AgInSbS₄(103) surface (Imma, No. 74), terminated by a half-occupied layer of Sb, with 3 S beneath by r²SCAN → WF 5.7 eV
Er₂RuIn(001) surface (P4/mmm, No. 123), Er-terminated, with Ru beneath by r²SCAN → WF 2.9 eV
primitive tetragonal YRh₄B₄(100) surface, terminated by a half-occupied layer of Rh, with B beneath by r²SCAN → WF 4.3 eV
Sc₄CSb₂(103) surface (I4/mmm, No. 139), terminated by a half-occupied layer of Sc, with Sc and Sb beneath by r²SCAN → WF 3.0 eV
SrMgGa₃(001) surface (I-4m2, No. 119), Sr-terminated, with Ga beneath by r²SCAN → WF 2.4 eV
Ca₄Mg₃Ag(100) surface (P4/mmm, No. 123), terminated by a half-occupied layer of Ca, with Mg₃Ag beneath by r²SCAN → WF 2.9 eV
Ba3MgO (Pm-3m), (111) surface, ending in O over Ba3Mg by r2SCAN+rVV10 → WF 2.8 eV
eta-Cu₂In(21-31) surface, terminated by a half-occupied layer of Cu, with In beneath by r²SCAN → WF 4.4 eV
Sc₂MgZn₃(0001) surface (P-3m1, No. 164), Mg-terminated, with Zn beneath by r²SCAN → WF 3.4 eV
Hf₂ZrPtAu₂Al₃(010) surface (Amm2, No. 38), Hf-terminated, with Au beneath by r²SCAN → WF 3.7 eV
V₂MoSe₂S₄(0001) surface (P3m1, No. 156), S-terminated, with V, S, S, V, S and Se beneath by r2SCAN+rVV10 → WF 6.0 eV
CaMn₈S₁₆(0001) surface (P-3m1, No. 164), terminated by 4 S, with 4 Mn beneath by r2SCAN+rVV10 → WF 5.6 eV